Calculated properties

## monoclinic Hf<sub>2</sub>TiS<sub>4</sub>Se<sub>2</sub> (Cm)
r2SCAN+D3(BJ) results
formation enthalpy: -1.67 eV/atom